First-principles data

CdNiO2 (Pmmm) / WC / magnetic moment 0.00 μB per atom
trigonal SrCuTeO<sub>6</sub> (No. 162) / rSCAN / magnetic moment 0.06 μB per atom
rhombohedral Mn<sub>2</sub>Fe<sub>2</sub>Ni<sub>3</sub> (No. 160), at a pressure of 15 GPa / BEEF-vdW / magnetic moment 0.46 μB per atom
tetragonal CuMn<sub>2</sub>InTe<sub>4</sub> (No. 121) / hybrid DFT (HSE06) / magnetic moment 0.00 μB per atom